Calculated properties

## La4Cu2O (space group I4/mmm)
r2SCAN results
intermediate-to-maximum principal plasma frequency ratio: 1
solar absorptivity of a planar surface: 44 %
T_vis (daylight, 10 nm thick film): 29 %
−ε′/ε″ (633 nm): 0.18
R(633 nm): 56 %
difference in reflectivity between polarization directions at a wavelength of 633 nm: 7 points

## Sc4SbS2 (space group No. 12)
r²SCAN+rVV10 results
intermediate-to-maximum principal plasma frequency ratio: 0.92
solar absorptivity of a planar surface: 49 %
T_vis (daylight, 200 nm thick film): 0.00 %
−ε′/ε″ (555 nm): 0.08
R(555 nm): 46 %
difference in reflectivity between polarization directions at a wavelength of 555 nm: 6 points

## Ta3Al2C (space group No. 213)
r2SCAN results
intermediate-to-maximum principal plasma frequency ratio: 1
solar absorptivity of a planar surface: 45 %
T_vis (daylight, 200 nm thick film): 0.00 %
−ε′/ε″ (555 nm): 0.00
R(555 nm): 53 %
difference in reflectivity between polarization directions at a wavelength of 555 nm: 0 points

## La4In2O (space group No. 139)
r2SCAN results
intermediate-to-maximum principal plasma frequency ratio: 0.85
solar absorptivity of a planar surface: 48 %
T_vis (daylight, 10 nm thick film): 34 %
−ε′/ε″ (633 nm): 0.05
R(633 nm): 50 %
difference in reflectivity between polarization directions at a wavelength of 633 nm: 3 points